DFT results

formula & symmetry & functional & remark & result & expt. \\
\hline
CaTi₂SnO₆ & P4/mmm & PBEsol & - & minimum optical phonon frequency ω_min at the Γ point (imaginary modes negative) -171.4 1/cm & - \\
BaSrZr₂O₆ & Fmm2 & PBEsol & doubtful: the cells may differ in a second way, such as a distortion that only some of them made, so their differences needn't come from the stated change & atomic volume 14.1 Å³/atom & - \\
cubic BaTiO3 & Pm-3m & PBE & - & theoretical energy band gap 1.65 eV & band gap 3.41 eV (thermal gap from high-temperature equilibrium conductivity (above 600 C), conductivity minimum vs PO2) \\
MnNi₃ & Pmmm & PBE & - & net spin moment 1.26 μB/atom & MnNi3 (Pm-3m): saturation moment per atom 1.015 μB (ordered, annealed 3 weeks at 470 C, extrapolated to infinite field and 0 K, specific magnetization) \\